Simulation summary

Crystal, Case, Theory, Result
gaseous Ge(iPr)Cl3⁻, "doublet, anion of: trichloro(isopropyl)germane", ωB97X-D3(BJ), zero-point energy 2.643 eV
gaseous BMe2(OMe), name: methoxydimethylborane, ωB97X-D3(BJ), zero-point energy 3.290 eV
gaseous Ru(C6H6)(cod)⁺, "doublet, cation of: (benzene)(1,5-cyclooctadiene)ruthenium", ωB97X-D3(BJ), zero-point energy 7.877 eV
gaseous Ta(NtBu)(NEt2), name: (tert-butylimido)(diethylamido)tantalum, ωB97X-D3(BJ), zero-point energy 7.254 eV
gaseous AsH2Br, name: bromoarsine, ωB97X-D3(BJ), zero-point energy 0.455 eV
gaseous WCl5(OH), name: pentachloro(hydroxo)tungsten, ωB97X-D3(BJ), zero-point energy 0.556 eV; lowest harmonic wavenumber 82 cm-1; highest harmonic wavenumber 3874 cm-1
gaseous Rh(Me-amd)(C2H4), "name: (N,N'-dimethylacetamidinato)(ethylene)rhodium", ωB97X-D3(BJ), zero-point energy 5.066 eV
gaseous TeOCl2⁺, "doublet, cation of: dichlorooxotellurium", ωB97X-D3(BJ), zero-point energy 0.126 eV